Simulation summary

Co1 Ni1 Sc10 [No. 2] | WC (remark: doubtful: it includes the strain energy of another functional's geometry) | ΔH_mix relative to Sc₅Co (C2/m) and Sc₅Ni (C2/m) -1.014 meV atom⁻¹